Calculated properties

When the InGa4AsSb4(100) surface (space group Imm2, #44) (4.3 Å film) is calculated with HISS+SOC, the electron affinity is 3.7 eV.

We ran HSE12 on the Pb2Sn4S3Se3(10-10) surface (space group P-3m1, #164) (3.6 Å film) and found that its electron affinity is 3.7 eV.

We ran TASK on the BaMgAsH(11-20) surface (space group P3m1, #156) (9.0 Å film) and found that its electron affinity is 0.9 eV.

When a 2D sheet of TiSnSe4 (titanium tin selenide) (space group P2/c, #13) (1 layer) is calculated with r2SCAN, the electron affinity is 5.5 eV.

We ran r2SCAN+rVV10 on a 2D sheet of PtS2 (platinum sulfide) (space group Pbca, #61) (2 layers) and found that its electron affinity is 3.9 eV.

We ran LDA on the Ga3AlN2As2(010) surface (space group Cm, #8) (5.3 Å film) and found that its electron affinity is 4.6 eV.

We ran SCAN+rVV10 on the (110) surface of LiAlO2 (space group I41/amd) (9.6 Å film) and found that its electron affinity is 1.7 eV.

We ran r2SCAN on the (11-20) surface of AgAlSe2 (space group P3m1) (5.6 Å film) and found that its electron affinity is 3.8 eV.

We ran r2SCAN on the (11-20) surface of Na3LaCl6 (space group R-3) (7.0 Å film) and found that its electron affinity is 2.5 eV.

When the Rh2O3(II)-type In2O3(010) surface (8.3 Å film) is calculated with PBEsol, the electron affinity is 6.0 eV. Experimentally, In2O3 (Ia-3) has an electron affinity of 4.5 eV.

We ran SOGGA on the ordered In0.5Al0.5Sb(100) surface (space group P-4m2, #115) (20.2 Å film) and found that its electron affinity is 4.0 eV.

When the alpha-UO3(10-10) surface (space group P-3m1, #164) (19.5 Å film) is calculated with TASK, the electron affinity is 5.4 eV.